Computed values

[Pd(C₃H₄N₂)₂(H₂O)₂]²⁺(aq), square planar, singlet, ligand bound by 2 ring N, protonated at ring N ×2; ligand, in any protonation state: imidazole by B3LYP-D4/C-PCM with no outer waters → Pd–N(ring) bond length 1.985 Å, bond length R(Pd–OH₂) 2.091 Å